α-cristobalite SiO2(101) with 4.9 single silanols per nm², band of the O-H stretch of OH bonded to Hf and Si (one mode per cell) at the reacting site before the step O-Hf(OMe)3* → O-HfH(OMe)2* + H2C=O (earlier: Hf(OMe)4 monomer binds at O-H and loses OMe as MeOH), 1.6 nm² cell | PBEsol | mean bond length ⟨r⟩ of the stretching bonds: 0.985 Å